Calculated properties

| Compound | Symmetry | System | Theory | Remark | Result |
|---|---|---|---|---|---|
| Ag2 Mg1 Sn1 Te4 | I4̄, #82 | +1.2% uniaxial deformation along [100] | HSE | without LO-TO splitting | ω_max(Γ) 246 cm-1 |
| In2 Ir1 | I4/mcm, #140 | - | PET-OMat-S (machine-learned potential) | - | V/N 20.9 Å³ per atom |
| Ag1 Au5 Fr2 S4 | P1̄, #2 | - | GGA-PBEsol | - | orientationally averaged electronic relative permittivity εr,∞ 5.810; directionally averaged long-wavelength refractive index 2.410 |
| ordered Ti₃Ni₂In₀.₅Ga₀.₅ | I4/mmm, #139 | - | GGA-PBEsol | - | mean density of states in a window of roughly ±0.4 eV centred on EF 1.096 states/eV per atom; modulus of rigidity (Hill average) 49.12 GPa; Young's modulus (Voigt–Reuss–Hill average) 132.4 GPa; highest zone-center phonon frequency of the computed cell 313.2 cm-1; ΔH_mix relative to Ti₃Ni₂Ga (P4/mmm) and Ti₃Ni₂In (P4/mmm) 10.29 meV/atom; Poisson's ratio from the Hill-averaged bulk and shear moduli 0.348 |
| LaAlB2O6 | R-3 | - | GGA-PBEsol | doubtful | average electron effective mass 3.09 m0 |
| In2Ga4As3Sb3 | P3m1 | - | GGA-PBEsol | - | lowest optical-branch frequency at the BZ center (negative for an imaginary mode) 27.08 cm-1; mean κ_lat (T = 300 K) 13.23 W/m·K; basal-plane (⊥ c) lattice thermal conductivity at room temperature 14.70 W/m·K; isotopically pure lattice thermal conductivity κ_pure at room temperature, averaged over x, y and z 13.36 W/m·K |
| Mn2FeSi | Pmmm | - | optB86b-vdW | doubtful | mean density of states in a window of roughly ±0.2 eV centred on EF 0.840 states/eV per atom; mean Fermi speed 1.780 10⁵ m/s; degree of spin polarisation around EF 74.50 %; largest local spin magnetic moment μ_spin 2.215 μ_B |
| RhPdZnAl | P4mm | -1.5% uniaxial strain along [110] | MS2 | - | mean density of states in a window of roughly ±0.2 eV centred on EF 0.332 states/eV per atom; mean Fermi speed 5.576 10⁵ m/s |
| Hf4AlC2Te | P-6m2 | - | GGA-PBEsol | - | E_form -0.80 eV atom⁻¹ |
| ordered In₀.₂₅Ga₀.₅Al₀.₂₅P | P4̄m2, #115 | -0.5% (001) biaxial strain | SevenNet-0 (machine-learned potential) | - | ΔE vs. the undeformed cell 0.348 meV/atom; mean in-plane stress σ∥ (positive = tensile) -0.503 GPa |
| Co1 Fe1 Ga1 V1 | F4̄3m, #216 | +1.6% (001) biaxial strain | r²SCAN | doubtful | V/N 11.7 Å³ per atom |
| Mo2 N4 Ru1 Ti1 | P3̄m1, #164 | - | HSE | - | computed band gap 0.00 eV |
| tetragonal barium peroxide | - | - | r2SCAN+D3(BJ) | - | computed direct gap Eg,dir 2.621 eV |
| MoRu2 | P-6m2 | - | GGA-PBEsol | - | phonon contribution to the basal-plane electrical resistivity at room temperature 15.32 micro-ohm cm; ρph(300 K) along c 23.15 micro-ohm cm; λe-ph 0.686; electron mean free path at room temperature 4.502 nm |
| Au1 Nb7 | P4/mmm, #123 | under 4 GPa pressure | LDA (VWN) | - | mean density of states in a window of roughly ±0.2 eV centred on EF 0.894 states/eV per atom |
| F6 K1 Na1 Ti1 | P312, #149 | +2% (101̄0) biaxial strain | r²SCAN | - | ΔE vs. the undeformed cell 1.401 meV/atom; mean in-plane stress σ∥ (positive = tensile) 0.675 GPa |
| CaNi4O8 | R-3m | +1.5% biaxial strain in the (0001) plane | mBEEF | - | magnetization M 0.15 μB/atom |
| MoWSi4 | Cmmm | - | rev-vdW-DF2 | - | E_form -0.33 eV atom⁻¹ |
| Al2 In4 P1 Sb5 | P3m1, #156 | +1.5% (0001) biaxial strain | r²SCAN | - | ΔE vs. the undeformed cell 4.612 meV/atom; mean in-plane stress σ∥ (positive = tensile) 1.515 GPa |
| ordered Sn₀.₂₅Ge₀.₇₅Se₀.₇₅Te₀.₂₅ | Pm, #6 | - | DFT-LDA | doubtful: it includes the strain energy of another functional's geometry | E_form -0.17 eV atom⁻¹ |
| Br2 Fr1 K1 | R3̄m, #166 | - | TPSS | - | computed direct gap Eg,dir 4.420 eV |
| Al1 Ca3 N1 | Pm3̄m, #221 | lattice parameters set to Ca₃GaN values | GGA-PBEsol | without LO-TO splitting | ω_max(Γ) 297 cm-1 |
| Au2 In1 Pd1 | F4̄3m, #216 | - | r2SCAN-L | - | V/N 18.0 Å³ per atom |
| Cd1 N2 Pb1 | I4̄2d, #122 | - | r²SCAN | - | theoretical density 8.489 g/cm³; avg. NN distance rNN 2.210 Å; cell parameter a 5.175 Å; c-axis lattice parameter 10.16 Å; mean Pb-site bond distance (CN = 4) 2.193 Å |